| formula | space group | theory | result |
|---|---|---|---|
| AgMn7O12 | Im-3 | r2SCAN+U | shortest Mn–O distance 1.92 Å; shortest Ag–O distance 2.68 Å |
| orthorhombic CsLuZnSe₃ | #63 | r2SCAN+rVV10 | shortest Zn–Se distance 2.42 Å; shortest Lu–Se distance 2.81 Å; shortest Cs–Se distance 3.60 Å |
| tetragonal Sc₃Ni₂Zn | #123 | r2SCAN | shortest Sc–Ni distance 2.72 Å; shortest Sc–Zn distance 2.87 Å |
| orthorhombic Zr₂NiPd | #38 | r2SCAN | shortest Zr–Ni distance 2.72 Å; shortest Ni–Pd distance 2.74 Å |
| monoclinic C₄H₁₄Cl₄CuN₂ | #14 | r2SCAN+rVV10 | shortest N–H distance 1.03 Å; shortest H–C distance 1.09 Å; shortest H–Cl distance 2.18 Å; shortest Cu–Cl distance 2.28 Å |
| tetragonal BaAu₂SnBi | #119 | r2SCAN+rVV10 | dNN(Au–Au) 2.70 Å; shortest Au–Bi distance 2.90 Å; shortest Au–Sn distance 2.90 Å; shortest Ba–Au distance 3.63 Å |
| rhombohedral PbNb₂O₆ | #146 | r2SCAN | shortest Nb–O distance 1.82 Å; shortest Pb–O distance 2.30 Å |
| LuMn6Ge6 | P6/mmm | r2SCAN | shortest Mn–Ge distance 2.51 Å; dNN(Ge–Ge) 2.56 Å; shortest Lu–Ge distance 2.78 Å |
| trigonal Ca₃Mn₂Cu₂Sb₄ | #164 | r2SCAN | shortest Cu–Sb distance 2.58 Å; shortest Mn–Sb distance 2.72 Å; shortest Ca–Sb distance 3.21 Å |
| monoclinic Pd₃Cu₂Au₈ | #10 | r2SCAN | dNN(Cu–Cu) 2.54 Å; shortest Cu–Au distance 2.61 Å; shortest Pd–Au distance 2.77 Å |
| LuMg3Rh4 | R-3m | r2SCAN | shortest Mg–Rh distance 2.64 Å; shortest Lu–Rh distance 2.75 Å |
| monoclinic MnNbO₄ | #6 | r2SCAN+U | shortest Nb–O distance 1.85 Å; shortest Mn–O distance 1.91 Å |